Calculated properties

crystal, space group, system, functional, remark, defect formation energy [eV]
Pb2SnBr2I4, "P3m1, trigonal", "neutral missing I atom (site 2 of 4), 36-atom cell, from the pure elements", PET-OMat-S+D3(BJ) (machine-learned potential), -, 2.58
ordered TaWGe0.5Si3.5, "Cm, monoclinic", "neutral missing Si atom (site 3 of 7), 36-atom cell, from the pure elements", DFT (PBEsol), -, 2.95
BiSbTe3, -, "neutral Sb-on-Te antisite (next to 3 Bi and 3 Sb) in a sheet, 20-atom cell, from the pure elements", DFT (PBEsol), -, 1.12
ordered Mo0.875W0.125, "Im-3m, cubic", "neutral Mo-on-W antisite, 32-atom cell, Mo-rich", DFT (PBE), doubtful: it includes the strain energy of another functional's geometry, 0.09